Simulation summary

With DFT-PBEsol, we obtain for (Zn + Ta)-doped rutile TiO₂ (16-f.u. cell, Ti sites substituted with 1 Zn and 2 Ta) (stress-free Cm structure, most stable atomic arrangement found, ideal rutile cell setting (a ≤ b)) (remark: not checked against measurements; the rutile cell can't hold a distortion that may lower it; functionals disagree on how polar it is; the cell is polar, so this may be a frozen ferroelectric's response; undoped rutile TiO2 comes out much too soft; includes local shifts around the defects) an ionic polarization from formal charges of 6.9 μC/cm².
With DFT (LDA), we obtain for perovskite (BaTiO₃)_8 containing 6 substitutional Pb at Ba positions (one stress-free SQS supercell, P4mm symmetry, apc ≤ bpc ≤ cpc) (remark: not checked against measurements; the cell is polar, so this may be a frozen ferroelectric's response; includes local shifts around the defects) an ionic polarization from formal charges of 40.6 μC/cm².
Calculations on a SrTiO₃-based perovskite alloy with 1 Bi on the Sr sublattice and 1 Sc on the Ti sublattice per 8 formula units (one quasi-random cell, stress-free, space group R3, pseudocubic axes a ≤ b ≤ c) with DFT-PBEsol (remark: not checked against measurements; the cell is polar, so this may be a frozen ferroelectric's response; omits the quantum motion that keeps real SrTiO3 non-polar; includes local shifts around the defects) yield an ionic polarization from formal charges of 26.5 μC/cm².
Calculations on a SrZrO₃-based perovskite alloy with 1 Ta on the Zr sublattice and 1 N on the O sublattice per 8 formula units (lowest-energy config. found, stress = 0, SG P1, pseudocubic a ≤ b ≤ c) with r2SCAN+rVV10 (remark: not checked against measurements; the cell is polar, so this may be a frozen ferroelectric's response; includes local shifts around the defects) yield an ionic polarization from formal charges of 3.8 μC/cm².